Computed values

Compound  Space group  System  Theory  Remark  Result
Ir4Rh2Co2Al7Ga  No. 12  closely spaced dopants  r²SCAN  -  defect–defect interaction energy (negative if attractive) -0.004 eV
In3Al2PSb4  No. 8  -  MACE-MPA-0 (machine-learned potential)  -  enthalpy of formation -0.16 eV/atom
β-Sr2SiO4  No. 14  -  DD-r2SCANH  -  calculated largest energy gap near the Fermi level 8.180 eV; calculated energy gap between occupied and unoccupied states 8.180 eV
SrCuTeO6  P312  neutral Li interstitial, 27-atom cell  r2SCAN+D3(BJ)  -  density of electronic states g(E) within roughly 0.4 eV on either side of the Fermi level 0.196 states/eV per atom; spin polarisation in the vicinity of the Fermi level 96.80 %; total spin moment ms of the cell 4 Bohr magnetons; largest atomic spin magnetic moment 0.691 Bohr magnetons
Ta2Mo2CN  P-3m1  (10-10) surface, 13.4 Å film  HSE  doubtful: it includes the strain energy of another functional's geometry  surface energy per unit area 3.21 J/m2
Nb4GaSb2  I4/mcm  (101) surface, 11.2 Å film  HISS  -  WF 4.00 eV
CaAu2GaGe  No. 129  (100) surface, 6.4 Å thick layer  r²SCAN  -  density of electronic states g(E) within roughly 0.2 eV on either side of the Fermi level 0.565 states/eV per atom
Cs2OsO2F4  No. 12  -  SevenNet-0 (machine-learned potential)  -  volume per atom 19.9 A^3/atom
Ag2Cu5  No. 139  (100) surface, 4.1 Å thick layer  BLYP  doubtful: it includes the strain energy of another functional's geometry  surface energy per unit area 1.05 J/m2
Y4AsP2  No. 11  V_P^{0}, 28-atom simulation cell, with respect to the elemental phases  r2SCAN+SOC  doubtful: it includes the strain energy of another functional's geometry  ΔEf 4.27 eV
In2ZrBr6  No. 148  -  r2SCAN+rVV10  -  enthalpy of formation -1.45 eV/atom
CaScSe2  -  (100) film, about 8 Å thick ({110} on the underlying cubic axes), with Sr for the outermost Ca  GGA-PBEsol  -  WF 2.66 eV
orthorhombic SrZrO3  No. 62  -  rev-vdW-DF2  -  calculated largest energy gap near the Fermi level 3.806 eV; calculated energy gap between occupied and unoccupied states 3.806 eV
Ti2ZrMoSe8  No. 12  2D form, number of layers: 2  HSE  -  net magnetic moment μ 0.18 Bohr magnetons per atom
W3Te4  -  (10-11) surface slab, about 14 Å thick, with sulfur in place of the outermost tellurium  TASK  -  calculated band gap Eg 0.00 eV
Mg4CuZn  -  (100) surface slab, about 13 Å thick, with calcium in place of the outermost magnesium  HSE  -  WF 2.92 eV